Calculations on antiperovskite TlTi3N with DFT-r2SCAN yield a shear modulus of 72 GPa and an E-modulus of 188 GPa.